Simulation summary

| crystal | space group | functional | formation energy [eV per atom] |
|---|---|---|---|
| AlTlP₂ | I-42d | HSE06 hybrid DFT | -0.28 |